Calculated properties

Q: What does r2SCAN give for Zn2GaSbN4 in I-4?
A: The crystallographic density D$_x$ is 6.29 g/cm³, the E$_{hull}$ (compound itself excluded from the hull) is 33 meV atom⁻¹ and the energy of cohesion is 3.58 eV/atom.

Q: What does HSE06 give for Cd1 I2 O2 Pb2 in C2/m?
A: The theoretical lowest direct bandgap is 3.23 eV.